HSE06+D3(BJ) run on rhombohedral ordered Zr0.75Ti0.25Te2 (space group R-3m), under an applied pressure of 1 GPa finished: calculated E_g = 0.0 eV
PBEsol run on Pt5Rh3 (space group R-3m) finished: mean atomic volume = 14 A^3/atom
HSE06 run on tetragonal La3O4At (space group P4/mmm) finished: calculated minimum vertical band gap = 4.036 eV, median of the optical transition energies = 8.625 eV
optPBE-vdW run on rhombohedral NiCo3Ge3Si (space group R3), under biaxial strain of -2.4% in the (10-10) plane finished: calculated E_g = 0.0 eV